First-principles data

* amorphous HfO2 with 6.7 OH per nm², reaction [C2H5O]* + HfCl4 → Cl* + [C2H5O]HfCl3 at a full inhibitor layer of ethanol (bound by EtOH + OH* → C2H5O* + H2O; 5.9 per nm²), 1.19 nm² cell: optB88-vdW//r²SCAN+rVV10 (remark: not checked against measurements; from a constrained structure, not a true saddle; one patch of a glass that a learned potential made; the top may be a constrained point on the way into the layer) transition-state energy (relative to the separated reactants) -0.12 eV
* amorphous SiO2 with 4.1 OH per nm², reaction O-[C3H9Si]* + AlMe3 → O-AlMe2* + [C3H9Si]Me (AlMe3 = trimethylaluminium) at a full inhibitor layer of (dimethylamino)trimethylsilane (bound by SiMe3(NMe2) + H* → SiC3H9* + C2H7N; 2.8 per nm²), less one molecule per cell,, 1.45 nm² cell: rev-vdW-DF2//r²SCAN+rVV10 (remark: not checked against measurements; one patch of a glass that a learned potential made; the slab has a lower form) transition-state energy (relative to the separated reactants) 1.33 eV, activation barrier (from the adsorbed state) 2.11 eV, reaction energy (from the separated reactants to the adsorbed products) -1.06 eV, reaction energy (from the separated reactants to the separated products) -0.79 eV